Simulation summary

Zr5Te4 in I4/m, Mn substituting for Zr (12-fold site), 1 in 15 by r2SCAN meta-GGA => ΔE_sub 1.13 eV
rhombohedral Sn7Ge2Si5 in R3m, No. 160, substitutional arsenic on the germanium site (AsGe) (next to 1 Si and 3 Sn), 1 in 6 by r2SCAN meta-GGA => ΔE_sub 0.41 eV
chalcopyrite CuAlS2, substitutional selenium on the aluminum site (SeAl), 1 in 8 by DFT (PBEsol) (remark: doubtful) => ΔE_sub 4.41 eV
orthorhombic Ta2RuCo5 in Cmmm, No. 65, substitutional tungsten on the tantalum site (WTa), 1 in 8 by DFT-LDA (remark: doubtful: it includes the strain energy of another functional's geometry) => ΔE_sub 0.54 eV
hexagonal K2HfH6 in P-62m, No. 189, substitutional cesium on the potassium site (CsK), 1 in 12 by DFT (PBEsol) => ΔE_sub 0.46 eV
rhombohedral Li2PdTeO6 in R3, No. 146, substitutional bromine on the tellurium site (BrTe), 1 in 4 by DFT-LDA (remark: doubtful: it includes the strain energy of another functional's geometry) => ΔE_sub 5.80 eV
hexagonal Zr2Ru12Si7 in P-6, No. 174, substitutional hafnium on the zirconium site (HfZr) (18-fold site), 1 in 4 by r²SCAN+SOC (remark: doubtful: it includes the strain energy of another functional's geometry) => ΔE_sub 0.34 eV
triclinic RuSi4P4 in P1, No. 1, substitutional tellurium on the phosphorus site (TeP) (site 4 of 4), 1 in 24 by optB88-vdW (remark: doubtful: it includes the strain energy of another functional's geometry) => ΔE_sub 2.60 eV
rhombohedral K2TlGaF6 in R-3, No. 148, substitutional bromine on the fluorine site (BrF), 1 in 18 by SevenNet-l3i5 (machine-learned potential) => ΔE_sub 2.48 eV
trirutile Ta2VO6, substitutional titanium on the tantalum site (Ti_{Ta}), 1 in 8 by OFR2 (remark: not the ground state; doubtful: it includes the strain energy of another functional's geometry) => ΔE_sub -1.45 eV
tetragonal Ti5Se4 in I4/m, No. 87, substitutional chlorine on the selenium site (ClSe), 1 in 12 by HSE06 hybrid DFT => ΔE_sub 0.93 eV
tetragonal Pt7AlGe2 in I4/mmm, No. 139, substitutional tin on the germanium site (SnGe), 1 in 6 by r2SCAN meta-GGA => ΔE_sub 0.22 eV
orthorhombic In3GaAs3Sb in Pmm2, No. 25, substitutional germanium on the arsenic site (GeAs) (next to 2 Ga and 2 In), 1 in 12 by r²SCAN+SOC (remark: doubtful: it includes the strain energy of another functional's geometry) => ΔE_sub 1.13 eV
B2 CoAl, substitutional lithium on the cobalt site (LiCo), 1 in 16 by DFT-LDA (remark: doubtful: it includes the strain energy of another functional's geometry) => ΔE_sub 1.15 eV
Hf4AlP in I422, Ti substituting for Hf, 1 in 16 by r2SCAN meta-GGA => ΔE_sub 0.24 eV
Hf3Ta4NbC8 in P2/m, Bi substituting for Ta (site 1 of 3), 1 in 8 by PET-OMAD-S (machine-learned potential) => ΔE_sub 7.72 eV